Calculated properties

[DFT-r2SCAN] Ti8C3N2 [R-3m, #166]: shear modulus = 110 GPa, Young's modulus = 276 GPa
[r2SCAN, against HSE06's band edges] chalcopyrite magnesium silicon arsenide, point defect Si_Mg: defect's donor level, below the conduction-band bottom = 0.46 eV, defect's deepest level, from the nearer band edge = 0.71 eV
[DFT-r2SCAN] iron gallium boride (Fe3GaB) [C2/m, #12]: formation energy = -0.11 eV per atom
[DFT-r2SCAN] Ba2Rh2Sn intermetallic [Immm, #71]: volume = 27.0 Å³ per atom
[DFT-HSE06] beta-silicon carbide: theoretical least direct gap = 5.72 eV, density = 3.24 g/cm³, energy above competing phases = -275 meV/atom [observed: smallest direct gap = 6.0 eV (3C, 298 K), density = 3.2 g/cm³ (3C, 300 K)]
[G₀W₀@r2SCAN] Ruddlesden-Popper Ba2ZrO4 [I4/mmm], start: r²SCAN: least direct gap by G0W0 from r2SCAN = 5.37 eV, excess of the least direct gap over the band gap by G0W0 from r2SCAN = 0.18 eV
[DFT-r2SCAN] orthorhombic neodymium orthoferrite, (001)-oriented surface: surface energy = 1.35 J/m²
[DFT-r2SCAN] Nd3Ni2Sn7 [Cmmm], (110) surface, no spin: surface energy = 0.79 J/m²